At the r2SCAN+rVV10 level, magnesium gallium tin nitride (MgGa₂SnN₄) (Pmn2₁, no. 31) shows a density of 5.62 g/cm³, an energy above competing phases of 21 meV/atom and a cohesive energy of 4.43 eV/atom.
According to DFT (r2SCAN), a perovskite GaYO₃(100) slab (Pnma, no. 62) has a surface energy of 1.4 J/m².